r2SCAN meta-GGA predicts that Si diffusion along the Σ13 (31-40)[0001] symmetric tilt grain boundary in hcp Ru (remark: this method missed its lab check) has an E(substitutional Si) − E(most stable Si state there) of 0.00 eV, an energy of the Si_Ru–V_Ru pair relative to the most stable Si state there of 1.13 eV and an energy of interstitial or interstitialcy Si above the most favourable Si configuration there of 1.32 eV.